DFT results

compound; space group; system; method; remark; formation enthalpy [eV/atom]
Mo2W3C5; Amm2; -; r²SCAN+D3(BJ); -; -0.2
Hf2CuSn; P4/mmm; -; optPBE-vdW; -; -0.2
BiSbSe2Te; P21/m; -; BEEF-vdW; -; -0.3
ZrWO4; Pc; -; DFT-LDA; doubtful: it includes the strain energy of another functional's geometry; -3.1
yttrium fluoroselenide (YSeF); P63mc; -; DFT-LDA; -; -2.9
RuCu3; Pm-3m; -; SCAN+rVV10; -; 0.3
Pt2RhAl; P4/mmm; -; r2SCAN meta-GGA; -; -0.7
K2PoI6; I4/m; -; vdW-DF; -; -1.2
KAlSe2; R-3m; -; DFT (PBEsol); -; -1.0
SrLa2O4; C2/m; -; vdW-DF-C09; -; -3.4
MgAg2SiSe4; I-4; -; HSE06 hybrid DFT; -; -0.7
Mo4STe7; P3m1; -; BEEF-vdW; -; -0.3
MgZr4InC2; P-6m2; -; DFT (PBEsol); -; -0.6
HfZrTiTe6; P312; -; HSE06+D3(BJ); -; -0.9
HfNiSi; P4/nmm; -; DFT-LDA; -; -0.9
Cu4Mg2SiGeS8; Pm; -; SevenNet-l3i5 (machine-learned potential); -; -0.7
BaPtP2; P2/m; -; BEEF-vdW; -; -0.9
ZrNbSi2; P21/m; -; HSE06 hybrid DFT; -; -0.8
CuRhPt2Al4; P4mm; -; DFT (PBEsol); -; -0.8
Sc3GaN; Pm-3m; -; SCAN; -; -1.3
Cu2InGaSe2O2; Fmm2; -; HSE06 hybrid DFT; -; -0.7
SrPbBr4; P4/mmm; -; AM05; -; -1.5
Y2C electride; R-3m; -; PET-OMAD-S (machine-learned potential); -; -0.3
Ag2HgSnS3Se; Cm; -; r2SCAN meta-GGA; -; -0.3
YLaIrZn; F-43m; -; r²SCAN-L; -; -0.6
BaCd2O3; P-3m1; -; optPBE-vdW; -; -1.7
Na2Pd3Se4; Fmmm; -; WC; doubtful: it includes the strain energy of another functional's geometry; -0.6
NiAuIn; Imma; -; DFT (PBEsol); -; -0.1
In3Al2P4As; R3m; -; HSE06 hybrid DFT; doubtful: it includes the strain energy of another functional's geometry; -0.5
SrCaO2; P4/mmm; 1/1 superlattice; RPA@r²SCAN; -; -3.1
Mg2Cd3S2Se3; R3m; -; r2SCAN meta-GGA; -; -1.1
Cu2HgGeS2Se2; Fmm2; -; r2SCAN meta-GGA; -; -0.3